RbRaAs (space group Pnma) by HSE06 -> calculated electronic band gap 1.05 eV
Cr3BS6 (space group Pnma) by r2SCAN+rVV10 -> formation energy per atom -0.90 eV per atom
Lu4FeCo3C4 (space group P42/mmc) by r2SCAN -> density ρ 9.45 g/cm^3, formation energy ΔEcp relative to the most competing phases 17 meV per atom, cohesive energy Ec 5.94 eV per atom, DOS at the Fermi level 0.26 per eV per atom
Li3Mn(CO3)3 (space group Ama2) by r2SCAN+U (remark: the magnetic order is undecided) -> magnetic moment per atom 0.25 μB per atom